Na2Ru2O7 (space group C2/m, #12); r²SCAN shifted to the HSE06 gap; 589 nm refractive index for polarization 27° off the c-axis 2.19; nb(589 nm) 2.25; n (λ = 589 nm, E at 16° to a) 3.46
Co8Ge2B3 (space group Pmmn, #59); r2SCAN; B 2p electron count per atom (filled states) 2.7; centre of gravity of the occupied B 2p states with respect to the Fermi energy -5.46 eV
Ba8Sb5S (space group I-4, #82), 121Sb Mössbauer spectrum; r²SCAN+rVV10; ⟨δ⟩ relative to InSb 0.93 mm/s
(N2H6)2(N2H5)2(P6O18) (space group P-1, #2); r²SCAN+rVV10; average atomic basin volume of phosphorus from Bader analysis 2.9 Å³; average atomic basin volume of oxygen from Bader analysis 17.6 Å³; average atomic basin volume of nitrogen from Bader analysis 13.6 Å³; average atomic basin volume of hydrogen from Bader analysis 2.4 Å³
Mg2Ga (space group Cmcm, #63); r2SCAN; 450 nm reflectance 84 %; 550 nm reflectance 83 %; 633 nm reflectance 82 %; 650 nm reflectance 81 %
C28H32CdO9 (space group C2, #5); r²SCAN+rVV10; energy above the convex hull 137 meV/atom; cohesive energy 4.88 eV/atom; D_calc 1.65 g cm⁻³
Ni2MnIrO8 (space group Cmmm, #65); r²SCAN+U; ε′(633 nm) 2.0; imaginary part of the relative permittivity at 633 nm 9.5
Li2Co(SO4)2 (space group P21/c); r²SCAN+U; bulk elastic modulus 55 GPa